Within PET-OMat-S (machine-learned potential), ZrNbAg<sub>2</sub> intermetallic (#38) is found to have a lowest optical phonon at the zone centre (negative if imaginary) of 55.42 cm⁻¹.